First-principles data

With HSE06, we obtain for trigonal Al1 Au2 Mg3 Y3 (P31m) a density of states within about 0.4 eV of the Fermi level of 0.470 states/eV per atom.
With HSE06, we obtain for the (110) surface plane of tetragonal Co1 In2 Sc3 (P4/mmm) (9.0 Å film) a theoretical band gap of 0.00 eV.
Calculations on a neutral Sr vacancy in trigonal ordered Ba0.5Sr0.5AgZn (P-3m1) (24-atom cell) with r2SCAN yield a mean outward shift of the defect site's first shell of neighbours of -0.022 Å and a largest shift of a host atom of 0.064 Å.
With r2SCAN, we obtain for the (010) surface plane of orthorhombic ordered Mg0.5Cd0.5S (Pna21) (8.1 Å film) a theoretical band gap of 3.10 eV.
With GLLB-SC, we obtain for a 2D sheet of hexagonal ordered AgBr0.5I0.5 (P63mc) (1 layer) a theoretical smallest direct gap of 3.083 eV.
Calculations on a neutral Mg vacancy in rhombohedral Hf1 Mg1 Sc2 (R-3m) (36-atom cell) with PBEsol (remark: doubtful: it relaxed to a cell whose proportions differ from the given one's by over 8%) yield a density of states within about 0.4 eV of the Fermi level of 1.277 states/eV per atom.
With HSE06, we obtain for the (010) surface plane of orthorhombic ordered Mg0.2Cd0.2Hg0.6Te (Imm2) (4.6 Å film) a theoretical band gap of 2.20 eV.
Calculations on monoclinic Cd1 Hg1 O3 Zn1 (C2/m) with PBEsol yield a mean distance from Cd to its 6 nearest neighbours of 2.291 Å and a mean distance from Zn to its 6 nearest neighbours of 2.183 Å.
Calculations on orthorhombic Ba1 I1 Te1 (Immm) with SevenNet-0 (machine-learned potential) yield a lowest optical phonon at the zone centre (negative if imaginary) of 34.53 cm⁻¹.
With r2SCAN, we obtain for a neutral O vacancy (site 3 of 4) in body-centered tetragonal NbO2 (I41/a) (48-atom cell) a mean outward shift of the defect site's first shell of neighbours of -0.139 Å and a largest shift of a host atom of 0.444 Å.
Calculations on the (110) surface plane of cubic Fe1 Rh1 Ta1 Zn1 (F-43m) (4.2 Å film) with r2SCAN yield a mean distance to the nearest neighbour of 2.494 Å, a distance between the film's outermost nuclei of 2.479 Å and a shortest distance between two atoms of 2.460 Å.
With OFR2, we obtain for monoclinic Cr1 S5 Se1 Ta2 (Cm) a density of states within about 0.2 eV of the Fermi level of 0.404 states/eV per atom, a spin polarisation near the Fermi level of -99.69 % and a largest spin moment on one atom of 2.066 μB.
Calculations on tetragonal Mg4 Pt5 Ti1 (P4/mmm) with PET-OMAD-S (machine-learned potential) (remark: without LO-TO splitting) yield a highest zone-center phonon frequency of 322 cm-1.
With PBEsol, we obtain for tetragonal Ca1 Cu1 Mg1 (P4/nmm) a formation energy of -0.08 eV/atom.
With PBEsol, we obtain for C at the N position in tetragonal Ba1 Co2 N2 (I4/mcm) (1 in 12) a density of states within about 0.4 eV of the Fermi level of 0.341 states/eV per atom.
Calculations on the (010) surface plane of monoclinic Hf1 O3 Pb1 (P21/m) (8.6 Å film) with r2SCAN yield an electron affinity of 2.08 eV.